At the TASK level, V_O near the SiO2/GaN interface on the polar faces of GaN (4.8 Å into the amorphous SiO2 from interface 2, the N face, (000-1), of GaN against SiO2, at a site bonded to 2 Si) (remark: one site in one model; shallow levels aren't counted; a nearby site is lower; a lower state of another sort isn't counted) shows a stable charge state at the VBM of GaN of 2 e and a stable charge state at the CBM of GaN of 0.00 e.
According to hybrid DFT (HSE06), an N DB with two Si back bonds and one Ga back bond near the Si3N4/GaN interfaces on the polar faces (1.1 Å into the amorphous Si3N4 from interface 1, the Ga face, (0001), of GaN against Si3N4) (remark: one site in one model; shallow levels aren't counted) has a stable charge state at the VBM of GaN of 1 e and a stable charge state at the CBM of GaN of -1 e.
According to HISS, a Ga vacancy near the interface of Al2O3 on GaN(0001) (1.6 Å into the GaN from interface 2, the N face, (000-1), of GaN against Al2O3, at a site bonded to 4 N) (remark: one site in one model; shallow levels aren't counted; the defect moves or rebonds away from this site) has a stable charge state at the VBM of GaN of 4 e and a stable charge state at the CBM of GaN of -3 e.
According to hybrid DFT (HSE06), interstitial H near the pseudomorphic Al0.25Ga0.75N/GaN(0001) interface (2.7 Å into the GaN from interface 1, the Ga face, (0001), of GaN against Al0.25Ga0.75N, bonded to 1 Ga + 1 N at charge +1, bonded to 3 Ga at charge -1) (remark: one site in one model; shallow levels aren't counted) has a stable charge state at the VBM of GaN of 1 e and a stable charge state at the CBM of GaN of -1 e.